4H-SiC (P63mc) doped with 7.6×10²⁰ cm⁻³ Mg (1.56% of the C sublattice), neutral charge state, periodic dopant images, hexagonal site coordinated by 4 Si, cell held at the pristine r2SCAN lattice, point symmetry m (Cs), SOC neglected by LAK on r2SCAN geometries (remark: not checked against measurements; another form is close in energy, and other methods may prefer it) -> share of the conduction band edge on Mg 0.8 %, spin splitting of the conduction band edge (minority minus majority) 0.067 eV